First-principles data

Zn2MoO4(TeO3) [P2_1] / DFT-r2SCAN / enthalpy of formation -1.69 eV per atom